Within PBEsol on HSE06 geometries, Co on the Si site (Co_Si) in 3C-silicon carbide in #216 (3C polytype, charge -1, spin 2, about D2d symmetry, nucleus: C with 4 Si at 1.87 to 1.89 Å, 4.77 Å from the atom with the most spin, mean of 8 alike) (remark: not a gapped ground state in this method) is found to have a ¹³C Fermi contact term a of 3.83 MHz, an axial component b of the carbon-13 hyperfine tensor (A∥ = a + 2b) of 0.62 MHz and a ∫(ρ↑ − ρ↓) dV over the atom's Voronoi cell of 0.021 electrons.
Na on C's site in C in Fd-3m (charge -1, spin 1, about C2v symmetry, nucleus: C with 4 C at 1.54 to 1.56 Å, 2.56 Å from the atom with the most spin, mean of 2 alike) was studied in HSE06, where its ¹³C Fermi contact term a equals 6.73 MHz, its axial component b of the carbon-13 hyperfine tensor (A∥ = a + 2b) equals -0.64 MHz, its ∫(ρ↑ − ρ↓) dV over the atom's Voronoi cell equals 0.016 electrons, its site-projected net spin of s character (PAW sphere) equals 0.002 electrons and its N_p↑ − N_p↓ in the atom's PAW sphere equals 0.011 electrons.